Simulation summary

* BaAgTeF (P4/nmm), Zn substituting for Ag, 1 in 8: WC (remark: doubtful: it includes the strain energy of another functional's geometry) substitution energy 1.25 eV
* NiGeO₃(0001) (R3̄), film thickness 9.1 Å: HSE surface energy 0.83 J/m²
* LiCa₂NSe (P4/mmm), N-site Ge, on 1 of 8 sublattice sites: HSE substitution energy 4.08 eV
* VWRh₆ (P6̄m2), vanadium-site Nb, on 1 of 6 sublattice sites: GGA-PBEsol substitution energy -0.51 eV
* MgMnAu₂(110) (P4/mmm), film thickness 6.8 Å: MACE-MPA-0 (machine-learned potential) surface energy 0.79 J/m²
* Mg4RhCu3 (P4/mmm), neutral Mg-on-Cu antisite (site 1 of 3), 32-atom cell, from the pure elements: vdW-DF2 (remark: doubtful: it includes the strain energy of another functional's geometry) defect formation energy 0.83 eV
* Au₈Cu(001) (I4/mmm), film thickness 7.9 Å: GGA-PBEsol density of states within about 0.2 eV of the Fermi level 0.327 states/eV per atom
* TaWMo₂ (P4/mmm): HSE density of states within about 0.4 eV of the Fermi level 0.383 states/eV per atom